Simulation summary

With MVS, we obtain for C2H2N2S2 [Pbca, #61] (under 1.5 GPa pressure) a calculated E_g (direct) of 3.123 eV.
With HSE06, we obtain for the scandium carbide Sc4C3 [I-43d, #220] (under biaxial strain of -2.4% in the (110) plane) a calculated E_g (direct) of 0.892 eV, a strain energy per atom of 12.73 meV per atom and a half-trace of the in-plane stress tensor (compression negative) of -6.521 GPa.
With evGW@r²SCAN, we obtain for the indium aluminum oxide InAlO3 [R3c, #161] (ε_biax = -1.5% in the (0001) plane, all other strains zero) a calculated E_g (direct) of 5.154 eV.
With HSE06+D3, we obtain for C10H14MgN4O8 [P-1] (-1.5% biaxial strain in the (001) plane) a calculated E_g (direct) of 4.813 eV.
Calculations on BaHfAsPO8 [Cm, #8] (under biaxial strain of +2.4% in the (100) plane) with vdW-DF3-opt2 yield a calculated E_g (direct) of 4.446 eV.
With HSE06, we obtain for ordered Mg0.25Cd0.75S0.25Se0.75 [P3m1, #156] (ε_biax = -4.5% in the (0001) plane, all other strains zero) a calculated E_g (direct) of 2.094 eV, a strain energy per atom of 46.83 meV per atom and a half-trace of the in-plane stress tensor (compression negative) of -6.421 GPa.
With HSE12, we obtain for the lead tin mercury sulfide Pb3SnHgS5 [R3m, #160] a calculated E_g (direct) of 0.980 eV.
Calculations on the scandium gallium nitride Sc5GaN6 [P4/mmm, #123] with AM05 (remark: doubtful: the gap is so narrow that the bands may be crossed or inverted) yield a calculated E_g (direct) of 0.038 eV.
Calculations on RbCaSbCl6 [P312, #149] with PBEsol0 yield a calculated E_g (direct) of 5.137 eV.
With HSE06+D3, we obtain for C12H14N4O2 [P2_1/c, #14] (under 1.5 GPa pressure) a calculated E_g (direct) of 4.260 eV and a hole eff. mass (directional harmonic avg.) of 5.980 m0.
Calculations on ordered In0.5Ga0.5S0.5Se0.5 [P3m1, #156] with HSE06+D3(BJ) yield a calculated E_g (direct) of 1.193 eV.
Calculations on ordered Cd0.75Zn0.25Se [R3m, #160] with rVV10 yield a calculated E_g (direct) of 0.310 eV.
Calculations on In2O3 [Cmcm] with HSE06 yield a calculated E_g (direct) of 2.052 eV. In the lab, In2O3 (Ia-3) shows a band gap of 2.61 eV.
Calculations on nitronium nitrate (nitrogen(V) oxide) (under 1 GPa pressure) with evGW@r²SCAN yield a calculated E_g (direct) of 7.393 eV.
Calculations on MgTiF6 (magnesium fluorotitanate) [P-31c, #163] (+3% [0001] uniaxial strain) with B3PW91 yield a calculated E_g (direct) of 7.125 eV.
Calculations on As2SSe2 [C2/m] (at 0.5 GPa) with HSE06+D3(BJ) yield a calculated E_g (direct) of 1.253 eV, a hole eff. mass (directional harmonic avg.) of 0.423 m0 and an optical transition energy (median) of 3.453 eV.